r²SCAN run on CoNi12Ge3 (P4/mmm) finished: NN Co–Ni separation = 2.47 Å, first-neighbor distance r(Ni–Ni) = 2.47 Å, NN Ni–Ge separation = 2.49 Å
r2SCAN+rVV10 run on C15H15N5O4 (P-1) finished: mean atoms-in-molecules (AIM) charge on C = 0.27 e, mean atoms-in-molecules (AIM) charge on H = 0.10 e, mean atoms-in-molecules (AIM) charge on O = -0.83 e, mean atoms-in-molecules (AIM) charge on N = -0.44 e
r2SCAN+rVV10 run on LuScS2Br2 (Pmm2) finished: Sc NQCC (absolute value) = 4.02 MHz, frequency of the uppermost Sc NQR line = 0.815 MHz
r2SCAN+rVV10 run on C7H5BrN2 (P21/c) finished: n-type DOS effective mass = 5.4 m₀, 300 K effective density of conduction-band states NC = 3.1e+20 cm⁻³, E_CB2 − E_CB1 = 0.00 eV, mh* = 8.9 m₀, density-of-states mass md* for holes = 8.9 m₀, effective density of states in the valence band at 300 K = 6.7e+20 cm⁻³
r²SCAN run on MnFe15 (Pm-3m) finished: ⟨V_Bader⟩(Mn) = 11.7 Å³, ⟨V_Bader⟩(Fe) = 11.8 Å³
r²SCAN run on Zr2GeSb (R-3m) finished: ρλ along the worst axis = 36.4 ×10⁻¹⁶ Ω m²
r²SCAN run on Ag7NbS6 (P1) finished: mean atoms-in-molecules (AIM) charge on Ag = 0.40 e, mean atoms-in-molecules (AIM) charge on Nb = 1.87 e, mean atoms-in-molecules (AIM) charge on S = -0.78 e
r2SCAN+U run on MnHP2O7 (manganese(III) hydrogen diphosphate) (P21/c) finished: effective electron mass in the c direction = 25 m₀
r2SCAN+rVV10 run on Ba4PoSe3 (Pmmm) finished: Vzz at the Po nucleus = -6.08 ×10²¹ V/m², Po-site field-gradient asymmetry parameter = 0.66
r²SCAN run on TlTe2O6 (Fd-3m) finished: volume = 15.6 Å³/atom
r2SCAN+rVV10 run on AuSn2Se4 (Cc) finished: NN Au–Se separation = 2.44 Å, NN Sn–Se separation = 2.75 Å
r2SCAN+rVV10 run on La4PCl5 (C2/m) finished: computed band gap = 0.00 eV